{"compound": "Mg6SnO8", "space_group": "Fm-3m", "system": "CB electrons", "method": "r2SCAN with spin–orbit coupling", "Seebeck coefficient at 900 K (doping 1e+18 per cm³) [μV/K]": -507, "Seebeck coefficient at 900 K (doping 1e+19 per cm³) [μV/K]": -311, "Seebeck coefficient at 900 K (doping 1e+20 per cm³) [μV/K]": -135}
{"compound": "Ba4MnSb3O12", "space_group": "Im-3m", "method": "r2SCAN+U", "remark": "without LO-TO splitting", "highest zone-center phonon [cm-1]": 616}
{"compound": "Na4FeO3", "space_group": "Cc", "method": "HSE06", "electronic permittivity": 2.98, "refractive index": 1.73, "birefringence": 0.084, "reflectance below the gap": 0.071, "electronic polarisability [Å³ per formula unit]": 11.2}
{"compound": "Cu2Cr3GeS8", "space_group": "R-3m", "method": "r2SCAN", "highest mode slope [cm-1/GPa]": 6.2, "highest mode Gruneisen parameter": 1.56, "least Gruneisen parameter of modes from 50 cm-1": 0.1, "bulk modulus [GPa]": 96}
{"compound": "MnSnTeO6", "space_group": "P-31c", "system": "at T = 300 K", "method": "r2SCAN+U", "frequency below which heat is carried in 100 nm grains (50%) [cm-1]": 90, "frequency below which heat is carried in 100 nm grains (90%) [cm-1]": 251}
{"compound": "TiWO4", "space_group": "P2/m", "method": "r2SCAN+U and PBEsol+U", "strongest infrared line [cm-1]": 188, "strongest infrared line's intensity [km/mol]": 2193, "total infrared intensity [km/mol]": 10695, "highest polar longitudinal frequency [cm-1]": 791}
{"compound": "CoPt2O6", "space_group": "P-31m", "system": "at T = 300 K", "method": "r2SCAN+U", "frequency below which heat is carried in 100 nm grains (50%) [cm-1]": 108, "frequency below which heat is carried in 100 nm grains (90%) [cm-1]": 216}
{"compound": "Tb2FeC4", "space_group": "Ibam", "method": "r2SCAN", "thermal pressure at 300 K (a) [MPa/K]": 2.6, "thermal pressure at 300 K (b) [MPa/K]": 3.2, "thermal pressure at 300 K (c) [MPa/K]": 3.5}
{"compound": "Cu6SnWS8", "space_group": "F-43m", "method": "r2SCAN", "elastic constant (C11) [GPa]": 86.4, "elastic constant (C12) [GPa]": 52.2, "elastic constant (C44) [GPa]": 32.6}
{"compound": "Sr3V2O8 (strontium orthovanadate)", "space_group": "R-3m", "method": "r2SCAN", "remark": "has imaginary modes", "electronic permittivity": 3.59, "refractive index": 1.89, "birefringence": 0.012, "reflectance below the gap": 0.096, "electronic polarisability [Å³ per formula unit]": 20.2, "highest polar longitudinal frequency [cm-1]": 973}
{"compound": "TaN (tantalum(III) nitride)", "space_group": "P-62m", "system": "at T = 300 K", "method": "r2SCAN", "frequency below which heat is carried (50%) [cm-1]": 153, "frequency below which heat is carried (90%) [cm-1]": 200}
{"compound": "wurtz-stannite Li2CdGeO4", "method": "r2SCAN", "strongest infrared line [cm-1]": 708, "strongest infrared line's intensity [km/mol]": 653, "total infrared intensity [km/mol]": 3966, "highest polar longitudinal frequency [cm-1]": 802}
{"compound": "ordered Hf0.875Zr0.125O2", "space_group": "P-1", "method": "r2SCAN", "highest phonon frequency [cm-1]": 803, "highest longitudinal phonon frequency at gamma [cm-1]": 803, "mean phonon frequency [cm-1]": 369, "Debye temperature of the mean phonon frequency [K]": 709, "widest phonon gap [cm-1]": 0, "zero point energy [meV/atom]": 68.7}
{"compound": "Cd(OH)Cl", "space_group": "P63mc", "method": "r2SCAN and r2SCAN+rVV10", "refractive indices for light polarised (across c)": 1.864, "refractive indices for light polarised (along c)": 1.802}
{"compound": "Cr(PO4)F", "space_group": "C2/c", "system": "at T = 600 K", "method": "r2SCAN+U", "lattice thermal conductivity within one 100 nm grain (a) [W/(m K)]": 3.0, "lattice thermal conductivity within one 100 nm grain (b) [W/(m K)]": 2.9, "lattice thermal conductivity within one 100 nm grain (c) [W/(m K)]": 3.6}
{"compound": "half-Heusler VCoGe", "method": "r2SCAN", "mean longitudinal polar phonon [meV]": 47}